First-principles data

LDA + Landauer transport gives manganese incorporated on the ruthenium sublattice at the Σ5 (310) symmetric tilt grain boundary about [001] in CsCl-type RuAl (3.55 solute atoms/nm²) (remark: the same calculation in r2SCAN missed its lab check on pure metals' clean boundaries; what a magnetic solute adds depends strongly on the functional; may not be converged) a spin-up resistance-area product of 4.15 fΩ m² and a RA of the spin-down channel alone of 4.57 fΩ m².

LAK on r2SCAN geometries predicts that a Zn atom (bonded to 4 O; 2.94 Å from the defect) at interstitial H (charge -1; as H on metal; nearest metals Zn at 1.7 Å, In at 1.9 Å, Zn at 2.3 Å, Zn at 2.9 Å and Ga at 3.1 Å) in a-InGaZnO (In:Ga:Zn = 1:1:2) (remark: such values missed their lab check; a learned potential made the glass; usually not the lowest form at this charge; includes a lasting rearrangement of the glass) has an electric quadrupole interaction constant C_Q(⁶⁷Zn) of 29.0 MHz.

RPBE//rev-vdW-DF2 gives the reaction MoO2Cl2* → MoO2Cl* + Cl* on Mo/N-terminated β-Mo2N(001) (remark: this method puts whole depositions too far uphill) a reaction energy relative to isolated adsorbed species, without coadsorbate interactions of 0.31 eV.

HSE06+rVV10 on r2SCAN+rVV10 geometries predicts that individual Co atom on a free-standing 1H-WS2 membrane with a hole of one W atom and the six S atoms bonded to it (remark: the same calculation in r2SCAN+rVV10 missed its lab check; the empty opening is metastable) has a depth of the deepest binding site below the free-atom energy (positive if bound) of 5.33 eV and a ΔE at the most stable site, relative to an adatom on the defect-free sheet of -4.19 eV.

r2SCAN+rVV10 predicts that Sr-doped antipolar orthorhombic Pbca ZrO2 with 3.12% Sr on the cation sites and 1.56% charge-compensating O vacancies on the O sites (epitaxially strained to the (111) plane of the polar phase at 0% biaxial strain, in its own lowest-energy orientation, single Zr31SrO63 SQS) (remark: not checked against measurements) has a ΔE relative to the polar Pca2_1 film of -12.3 meV per formula unit.

HSE06 predicts that F_O-N_O in monoclinic HfO2 (charge -1, spin 1/2, on the O site with 4 Hf at a mean 2.20 Å and the O site with 3 Hf at a mean 2.08 Å, about C1 symmetry, nucleus: Hf with 7 O at 2.04 to 2.24 Å, 3.53 Å from the atom with the most spin) (remark: hardly checked against measurements for such a metal; the orbital term is left out, and may be large; the isotropic part lacks core polarization) has a ¹⁷⁷Hf principal hyperfine coupling constant (smallest in magnitude) of 10.6 MHz, a ¹⁷⁷Hf A-tensor eigenvalue of intermediate magnitude of 11.5 MHz and a largest-magnitude principal value of the ¹⁷⁷Hf hyperfine tensor of 11.7 MHz.

rev-vdW-DF2 gives an adlayer of atomic N on Si-terminated TaSi2(10-12) (1.53 nm² cell) (remark: not checked against measurements; the surface itself rearranges; at best metastable in rev-vdW-DF2; lies above a mixture of thinner and denser layers in rev-vdW-DF2; may be far too high, as forms that rebuild the surface were set aside) an average formation energy per adsorbate with respect to N2 gas, 11.1 adsorbates/nm² of -0.88 eV and an average formation energy per adsorbate with respect to N2 gas, 13.8 adsorbates/nm² of -0.73 eV.

HSE06 on r2SCAN+rVV10 geometries gives a bilayer of MoSSe (S-Mo-Se from the bottom) in AbA BcB stacking (sites lettered from the bottom, anions in capitals) (remark: not checked against measurements) a computed VBM–CBM gap of 1.26 eV.

rev-vdW-DF2 gives HCHO* dissociation to HCO* + H* at the (111) surface of iridium (remark: not checked against measurements) a reaction energy relative to isolated adsorbed species, without coadsorbate interactions of -0.62 eV.

rev-vdW-DF2 predicts that Si substituting for one Ru atom 0.8 Å beneath the stepped Ru(10-15) surface (remark: this method missed its lab check on pure metals) has an energy to replace one ruthenium atom with silicon using the elemental solids as reservoirs of -1.53 eV and a solute segregation energy (zero at the corresponding site 3.9 Å deep, negative where this site is more stable) of -1.14 eV.

ωB97M-V/SMD//B3LYP-D4 gives the third transition state in the aqueous cleavage of the Ga-As bond of Ga(OH)2(H2O)-AsH2 (a cluster model of GaAs) by HF (3 further explicit waters, etchant at 1 mol/L, a path on which the metal first binds the new group; at this point: Ga-As breaks) a WBI of the Ga–As bond to the leaving group of 0.29, a central Ga atomic charge (IAO) of 1.32 e and an IAO charge on the leaving As of 0.22 e.

r2SCAN+rVV10 gives AlN(10-10), with one F on each top Al and one H on each top N, after adsorbing 8.6 HF per nm² (0.93 nm² cell) (remark: a rebuilt layer, which a real surface needn't reach; from a provisional projection) a pre-modification ⟨ICOHP(N–Al)⟩ over unbroken backbonds of outward-displaced surface N coordinated by 2 added H of -5.48 eV and a bond-averaged ICOHP after modification between a lifted surface N bound to 2 added H and the Al neighbours to which it is still back-bonded of -4.27 eV.